Simulation summary

| Crystal | Symmetry | System | Theory | Remark | Surface energy [J/m^2] |
|---|---|---|---|---|---|
| La-In-Ga compound La2InGa | No. 123 | (1 1 0) surface plane, 8.0 Å film | optB88-vdW | doubtful: it includes the strain energy of another functional's geometry | 0.95 |
| LaPd6Te2 | I4mm | (100) surface, 8.2 Å film | BEEF-vdW | doubtful: it includes the strain energy of another functional's geometry | 0.85 |
| Cd2S2Te3Zn3(11-20) surface | No. 160 | 8.4 Å film | PET-OMat-S (machine-learned potential) | - | 0.16 |
| RbBi2Br7 | P-1 | (100) surface, 14.7 Å film | vdW-DF3-opt1 | doubtful: it includes the strain energy of another functional's geometry | 0.28 |
| BaCrO4 | Pnma | (100) surface, 4.5 Å film | rMS-RPBEl | doubtful: it includes the strain energy of another functional's geometry | 0.19 |
| SrRhO6I | P312 | (11-20) surface, 5.2 Å film | GGA-PBEsol | - | 0.76 |
| Y-Au-Sn compound YAu4Sn | No. 123 | (1 1 0) surface plane, 10.3 Å film | PET-OMat-S (machine-learned potential) | - | 0.60 |
| Ag8As (silver arsenide) | No. 139 | (1 0 0) surface plane, 4.3 Å film | r2SCAN+SOC | doubtful: it includes the strain energy of another functional's geometry | 1.07 |
| Nb-Mo-Ni compound Nb2MoNi | No. 123 | (1 1 0) surface plane, 9.1 Å film | GGA-PBEsol | - | 2.47 |
| ScAgAs2 (scandium silver arsenide) | No. 129 | (1 0 1) surface plane, 10.7 Å film | HSE | doubtful: it includes the strain energy of another functional's geometry | 1.01 |
| Ti5Te4 (titanium telluride) | No. 87 | (1 0 1) surface plane, 6.9 Å film | vdW-DF3-opt1 | doubtful: it includes the strain energy of another functional's geometry | 1.32 |
| Ag-Cu compound Ag2Cu | No. 129 | (1 0 1) surface plane, 8.2 Å film | PET-MAD-S 1.6 (machine-learned potential) | - | 1.16 |
| Hf-Mn-Ir compound Hf3Mn2Ir | No. 123 | (1 1 0) surface plane, 8.9 Å film | DFT-LDA | doubtful: it includes the strain energy of another functional's geometry | 2.67 |
| BaGa2Ge2 (barium gallium germanide) | No. 164 | (10-11) surface plane, 13.4 Å film | SevenNet-l3i5 (machine-learned potential) | - | 0.34 |
| CdNa2STe(11-20) surface | No. 156 | 6.8 Å film | PET-OMat-S (machine-learned potential) | - | 0.32 |
| Pt-Pd-Cu compound Pt4PdCu4 | No. 139 | (1 1 0) surface plane, 11.3 Å film | HSE | doubtful: it includes the strain energy of another functional's geometry | 1.78 |